DFT results

r2SCAN meta-GGA predicts that CdI3 (C2) (+0.8% biaxial strain in the (100) plane) has a largest I–ligand distance in the first coordination shell of 2.938 Å and a perpendicular strain ε_⊥ along the (100) normal of -0.101 %.